DFT results

[r²SCAN on HSE06 geometries] corundum (aluminium oxide), nearest-neighbor C_{Al}–Cl_{O} pair, charge +1, spin 1/2, about C1 symmetry, nucleus: Cl with 3 Al at 2.13 to 2.27 Å and 1 C at 2.39 Å, part of the defect, 2.39 Å from the atom with the most spin (remark: the sign means little, as η is near 1): quadrupolar coupling constant C_Q of chlorine-35 = 10.7 MHz